Computed values

Within optB88-vdW//rev-vdW-DF2, Al(CH3)3F on Al-terminated RuAl(100) with 16.7 F atoms per nm² preadsorbed (slab area 1.07 × 10⁻¹⁴ cm² per cell) (remark: the same calculation in rev-vdW-DF2 missed its lab check on clean surfaces; the surface itself rearranges; an adsorbed state may be short-lived; the search may have missed a lower arrangement of the layer) is found to have a formation energy (against Al(s), CH4(g), HF(g) and H2(g)) of 0.35 eV.

the elementary step CH2CH* + * → CH2C* + H* on θ-CuAl2(001) with Al termination was studied in RPBE//rev-vdW-DF2, where its activation barrier from the adsorbed reactant equals 1.26 eV.

Within r2SCAN+rVV10//rev-vdW-DF2, the reaction Co(acac)* + H* → Co* + Hacac* on Si-terminated CoSi2(111) (Hacac: acetylacetone (enol), acac: acetylacetonate) (remark: this method puts whole depositions too far uphill) is found to have a reaction energy (each species adsorbed separately) of 0.24 eV.

Within r2SCAN+rVV10, polar orthorhombic (Pca21) HfO2 with Y on 12.5% of the cation sites and compensating vacancies on 3.12% of the O sites ((111) film at +2% biaxial strain, one quasi-random Hf28Y4O62 cell, single domain, axis 1 the long one and 3 along the polarization as counted from fluorite) (remark: functionals disagree widely) is found to have a clamped-ion piezoelectric constant e33 of 0.47 C/m² and an internal-strain part of the piezoelectric constant e33 of -1.15 C/m².

Within ωB97M-V//ωB97X-D3(BJ), gaseous CH2FCHCH (remark: not checked against measurements) is found to have an adiabatic electron affinity of 1.25 eV.

A Ru atom (bonded to 10 C) of intact adsorbed Ru(EtCp)2 on bare monoclinic HfO2(-111) (coverage 0.76 per nm²) was studied in r2SCAN+rVV10, where its shortest bond length Ru-C equals 2.14 Å, its longest bond length Ru-C equals 2.21 Å and its height above the adsorbate-free surface's top heavy atom equals 3.5 Å.

Within PBEsol + non-self-consistent spin-orbit coupling on rescaled r2SCAN geometries, a free-standing 0.65 nm thick (11-20) film of Pd2Si [P-62m] (10 atomic layers, unlike faces with the top one Pd-terminated and cut 0.44 Å above the next Pd layer, 300 K, current along [0001]) (remark: not checked against measurements) is found to have a ballistic conductance per width (Fermi level shifted by -0.2 eV) of 5.19 G₀/nm, a ballistic conductance per width (Fermi level shifted by -0.1 eV) of 5.26 G₀/nm, a ballistic conductance per width (Fermi level shifted by +0.1 eV) of 4.12 G₀/nm and a ballistic conductance per width (Fermi level shifted by +0.2 eV) of 3.66 G₀/nm.

A Si atom (bonded to 1 O at 1.64 Å and 3 C at 1.85 to 1.91 Å; 1.8 Å from the defect's centre; 0.1 Å into the 4H-SiC from the interface) at a C dangling bond (backed by three Si) (charge 0; spin moment 1 μB; 0.4 Å into the 4H-SiC from the interface) in a stack of SiO2 on 4H-SiC(1-100) was studied in HSE06 ΔSCF (remark: atoms' shifts narrowly missed their lab check; one small model of the interface; the mean of any spin-split line; the frozen core made Si's shifts 12% too large in test molecules), where its core-level Si 2p binding-energy shift (relative to the mean line inside the 4H-SiC without the defect) equals 0.73 eV.